Simulation summary

| Crystal | Theory | Shortest adsorbate-to-substrate Cl–Mo bond distance [Å] |
|---|---|---|
| Cl adatom on Mo(321) | rev-vdW-DF2 | 2.46 |